Simulation summary

Crystal, Symmetry, System, Theory, Strongest IR peak position (3000–4000 cm⁻¹) [cm^-1], Integrated molar absorption coefficient of the strongest IR line from 3000 to 4000 cm⁻¹ [km/mol per formula unit], Volume-normalised total infrared band strength in the range 3000–4000 cm⁻¹ [km/mol per Å³], Highest Γ-point phonon frequency without LO–TO splitting [cm^-1]
barium dihydroxide, Pnma, window: 3000 4000, r²SCAN, 3598, 485, 7.30, 3777